We ran r²SCAN on monoclinic CsK3Cd2Sn2 in Pm, no. 6 and found that its splitting of the top two valence bands is 0.40 eV.
We ran r²SCAN on monoclinic Gd5O4(SeO3)2Br3 in C2/m, no. 12 and found that its d ln μ/d ln V of the magnetic moment μ is 0.01 and its bulk modulus B is 46.3 GPa.
We ran r2SCAN+rVV10 on CeI2Br6 in C2/c and found that its effective mass of holes at 2° to the ab-plane normal is 2.1 m_0, its hole effective mass at 2° from the a axis is 16 m_0 and its hole effective mass along b is 17 m_0.
When tetragonal Zr2AuZn in I4/mmm, no. 139 is calculated with r²SCAN, the absolute local spin moment on Zr including SOC is 0.34 μB.
When monoclinic Ag2CuAlF6 in C2/m, no. 12 is calculated with r²SCAN, the effective mass of holes in a direction inclined at 12° to [10−1] is 4.1 m_0, the effective mass of holes in a direction inclined at 6° to [101] is 9.7 m_0 and the hole effective mass along b is 12 m_0.
When trigonal NaScMo2O8 in P-3m1, no. 164 is calculated with HSE, the computed minimum direct band gap is 5.20 eV and the computed fundamental gap including spin–orbit effects is 5.18 eV.
When monoclinic Cu2MgV2O8 in P21/c, no. 14 is calculated with r2SCAN shifted to the HSE06 gap, the direct optical absorption onset E_onset at 1 μm⁻¹ is 3.43 eV, the computed offset of the absorption onset above the band gap is 0.04 eV, the direct optical absorption onset E_onset at 10 μm⁻¹ is 3.73 eV, the optical absorption coefficient for vertical transitions at a wavelength of 589 nm is 0.00 per μm and the theoretical maximum power conversion efficiency of a 0.5 μm thick solar cell from direct absorption is 1.5 %.
We ran r²SCAN on tetragonal Hf3ZrO8 in I-42m, no. 121 and found that its electron effective mass m* is 1.20 m_0.
When tetragonal BaCaZr2O6 in P4/mmm, no. 123 is calculated with r²SCAN, the average Bader volume per Ba atom is 22.7 Å^3, the average Bader volume per Ca atom is 13.9 Å^3, the average Bader volume per Zr atom is 9.6 Å^3 and the average Bader volume per O atom is 14.6 Å^3.
We ran r²SCAN on Sc4GeS3 in I4/mmm and found that its average Bader volume per Sc atom is 10.9 Å^3, its average Bader volume per Ge atom is 28.8 Å^3 and its average Bader volume per S atom is 25.3 Å^3.
When monoclinic BaCu3Zn9 in C2/m, no. 12 is calculated with r²SCAN, the unscreened Drude plasma energy is 5.04 eV, the smallest eigenvalue of the unscreened plasma frequency tensor is 4.69 eV, the lowest plasmon energy ħω_pl is 11.55 eV, the negative of the ratio of the real to the imaginary part of the permittivity at 633 nm is 0.66, the solar absorptance at zero transmittance is 26 % and the light transmittance τ_v of a 10 nm layer is 19 %.
We ran r²SCAN on tetragonal ScMg2Ru in P4mm, no. 99 and found that its average Bader volume per Sc atom is 12.5 Å^3, its average Bader volume per Mg atom is 15.4 Å^3 and its average Bader volume per Ru atom is 34.4 Å^3.
We ran r2SCAN+U on rhombohedral CaNi3(CO3)4 in R32, no. 155 and found that its effective mass of electrons in the (001) plane is 5.6 m_0 and its electron effective mass along [001] is 13 m_0.
When monoclinic Zr4GeSb7 in Pm, no. 6 is calculated with r²SCAN, the average Bader volume per Zr atom is 15.6 Å^3, the average Bader volume per Ge atom is 21.5 Å^3 and the average Bader volume per Sb atom is 28.3 Å^3.
When SrBiCoRuO6 in Pc is calculated with HSE, the computed minimum direct band gap is 2.01 eV.
When Sc3Co8Ge in R3m is calculated with r2SCAN + spin-orbit coupling, the MAE/V is 0.19 MJ/m³, the magnetocrystalline energy is 0.024 meV per magnetic atom, the anisotropy field is 0.60 T, the κ (magnetic hardness) is 0.61, the BH_max limit is 126 kJ/m³ and the spin magnetisation is 0.80 T.